Computed values

At the r2SCAN level, CMoN3NbTa2 (P3m1) shows a calculated density of 11.71 g/cm3, a decomposition energy (negative if stable) of 67 meV/atom, a cohesive energy Ec of 7.24 eV atom⁻¹ and a Fermi-level density of states of 0.15 per eV per atom. At the r²SCAN, with independent particles level, half-Heusler HfPdSn (gap: own, wavelength: 365, period: 100, width: 30, height: 150) shows a n_film(365 nm) of 3.36 and an extinction coefficient κ of the film at a wavelength of 365 nm of 3.14.